Computed values

ordered Ba0.25Ca0.75Al2 (space group #156) | GGA-PBEsol | density of states within about 0.4 eV of the Fermi level 0.479 states/eV per atom | shear modulus (Hill average) 38.49 GPa | Young's modulus (Hill average) 93.34 GPa | elastic constant C11 113.0 GPa | elastic constant C12 27.47 GPa | elastic constant C13 28.22 GPa
La2FeZnO6 (space group #148), at 20 GPa | GGA-PBEsol | volume 10.4 Å³/atom
titanium monosulfide (space group #109) | GFN1-xTB (tight binding) | lowest optical phonon at the zone centre (negative if imaginary) 114.4 cm⁻¹
SnB2TiS6 (space group #148), +1% biaxial strain in the (0001) plane | LDA (remark: without LO-TO splitting) | top optical phonon 824 cm-1
MnP-type nickel monosilicide | rev-vdW-DF2 | density of states within about 0.2 eV of the Fermi level 0.281 states/eV per atom
PdTeSe4 (space group P2/m) | HSE | calculated band gap 0.00 eV
Ta3Ir2In3 (space group #189) | mBEEF (remark: doubtful: it includes the strain energy of another functional's geometry) | energy of formation -0.22 eV/atom
CuSn2 (space group #225) | M06-SX (remark: doubtful) | density of states within about 0.2 eV of the Fermi level 0.414 states/eV per atom | mean Fermi velocity 13.26 10⁵ m/s